## ordered Hf0.5Zr0.5S1.5Te0.5 (space group Cm), isolated sheet, 5-layer-thick film
DFT (LDA) results
remark: doubtful
electron work function: 5.3 eV

## HfNiGeSi (100) surface (space group Pmn21), d_slab = 5.8 Å
DFT-PBEsol results
electron work function: 4.3 eV

## cupric oxide (CuO) (space group P42/mmc), (101) surface plane, d_slab = 7.7 Å
DFT-PBE results
electron work function: 5.4 eV
observed: CuO (tenorite, C2/c): work function = 5.3 eV

## WGeSi (010) surface (space group Cmmm), d_slab = 8.1 Å
DFT-PBE results
electron work function: 4.4 eV

## Na2AgSn (10-10) surface (space group P63/mmc), d_slab = 8.4 Å
DFT-PBE results
electron work function: 3.2 eV

## HfTiC (100) surface (space group Cmmm), d_slab = 7.1 Å
DFT-PBE results
electron work function: 3.4 eV

## δ-tungsten mononitride (11-20) surface (space group P-6m2), d_slab = 8.5 Å
DFT-r2SCAN results
electron work function: 4.5 eV
observed: WN (phase not stated): work function = 5 eV (capacitor top electrode material)

## NbVN2 (space group P3m1), (11-20) surface, 4.6 Å film
DFT-PBE results
electron work function: 3.4 eV